With PET-MAD (a learned potential), we obtain for the Si²⁺–O–Si⁴⁺ migration pathway for As across bridge #21 (150° angle at O) at the Si(001)–SiO2 interface (model B) subjected to -1.2% strain a total-energy change for the migration step of 0.430 eV.